First-principles data

* film of Lu2Ti2O7(110) on BaSnO3(110): r²SCAN+rVV10 work of separation 1.65 J/m², shortest distance across 1.80 Å, interface dipole -0.753 eV
* R-3c AlF3(10-14) on P212121 Ag2GeO3(001): r²SCAN+rVV10 work of separation 1.42 J/m², shortest distance across 1.83 Å, interface dipole 2.14 eV
* BiITe/W0.25Mo0.75Te2 heterobilayer: r²SCAN+rVV10 with HSE06 band edges (remark: this method failed a lab check: barrier for holes) hole barrier from the lower sheet into the upper 0.758 eV
* Sn(100) on a HfO2(001) (baddeleyite type) substrate: r²SCAN+rVV10 with HSE06 band edges electron barrier 1.59 eV
* film of PdAs2(100) on tetragonal BaTiO3(210): r²SCAN+rVV10 shortest distance across 1.83 Å, interface dipole 1.74 eV
* P63/mmc WS2(0001) on F-43m GaAs(111)B, fit 2: r²SCAN+rVV10 with HSE06 band edges valence offset (film less substrate) -0.767 eV, conduction offset (film less substrate) -0.569 eV
* film of Gd3BiO3(001) on Si(111), coincidence cell 2: r²SCAN+rVV10 shortest distance across 2.96 Å
* LiZn(110) on La2Zr2O7(110): r²SCAN+rVV10 with HSE06 band edges (remark: this method failed a lab check: a barrier's change between two metals on one substrate) electron barrier 1.55 eV, hole barrier 4.00 eV